Within r²SCAN, interfacial Ru in the Cu(111)/Al2O3(0001) coincidence interface (alpha polymorph of Al2O3, O-terminated) (1 solute per 0.72 nm², 13:4 surface unit cell match, twist angle 13.9°, Al2O3 strain -4.2% and -4.2%) (remark: not checked against measurements; an idealized interface, with no sites tried inside the Al2O3; the host has moments that may be an artifact; may depend strongly on the coverage; the conductor would break within itself first; the fracture surfaces are metastable; the bare oxygen-rich face may have a lower form) is found to have a solute segregation energy to the free Cu fracture surface relative to a substitutional site in bulk Cu (negative if bound) of 0.04 eV.
vanadium at the coincidence-lattice interface of copper (111) with the nitrogen-terminated (0001) face of WC-type TaN (1 solute per 0.66 nm², 4:3 surface unit cell match, twist angle 30°, TaN strain -0.6% and -0.6%) was studied in r²SCAN (remark: not checked against measurements; an idealized interface, with no sites tried inside the TaN; the two sides sheared, so it depends on the coverage; the fracture surfaces are metastable), where its solute segregation energy to the free Cu fracture surface relative to a substitutional site in bulk Cu (negative if bound) equals 0.00 eV.
Sc at the coincidence interface of Cu(111) with N-terminated TiN(111) (one solute atom per 0.66 nm², matched at 4:3 surface cells, rotated by 30°, TiN strained by -2.4% and -2.4%) was studied in r²SCAN (remark: not checked against measurements; an idealized interface, with no sites tried inside the TiN; the two sides sheared, so it depends on the coverage), where its solute segregation energy to the free Cu fracture surface relative to a substitutional site in bulk Cu (negative if bound) equals -0.54 eV.
Mn segregated to the coincidence interface between Cu(111) and Mo(110) (interfacial solute density of one atom per 1.11 nm², 10:8 surface cells in coincidence at 5.3°, molybdenum layer strained by 0.3% and -1.7%) was studied in r²SCAN (remark: not checked against measurements; an idealized interface, with no sites tried inside the Mo; the conductor would break within itself first), where its solute segregation energy from a bulk Cu substitutional site to the Mo fracture surface (negative = favourable) equals 0.14 eV.